DFT results

Crystal & Symmetry & Theory & Result \\
\hline
tetragonal NpSbS & P4/nmm & r2SCAN & distance between the nearest neptunium and sulfur atoms 2.83 Å; nearest-neighbour spacing d(Sb–Sb) 2.91 Å \\
orthorhombic HgLaTlTe$_{3}$ & Cmcm & r2SCAN+rVV10 & distance between the nearest mercury and tellurium atoms 2.82 Å; distance between the nearest lanthanum and tellurium atoms 3.23 Å; distance between the nearest thallium and tellurium atoms 3.48 Å \\